Computed values

Formula  Space group  System  Method  Remark  Result
Sn₂Pd₈As(001) slab  P4/mmm  -  DFT-LDA  -  workfunction 5.48 eV
MoCoCa₂O₆  C2/m  -  r2SCAN+U  -  cell volume per atom 11.6 Å3/atom
Zn₂SiO₄ phase III  -  Cr_Zn center  the study of a defect in HSE06 (with r2SCAN's lattice and size correction)  -  donor level below the CBM (HSE06) 1.77 eV; depth of the deepest CTL from the closest band edge (HSE06 hybrid functional) 1.77 eV
Ge₂SiSe₆(131) slab  C2/c  -  r2SCAN+rVV10  perhaps lowered by a distortion  surface energy γ 0.43 J/m^2
Ti₂ZrN₂(01-18) slab  R-3m  -  r2SCAN meta-GGA  -  surface energy γ 2.00 J/m^2
Be₆Cd₂₃SrSe₃₀  P1  -  HSEsol  -  calculated energy gap 1.94 eV
In₃Pd₂Ba  P6/mmm  -  r2SCAN meta-GGA  -  total magnetic moment per atom 0.00 Bohr magnetons per atom
AgNO₃  R3m  -  HSE06 with spin-orbit coupling where it matters, at 300 K  -  electron density-of-states effective mass (HSE06) 1.27 m₀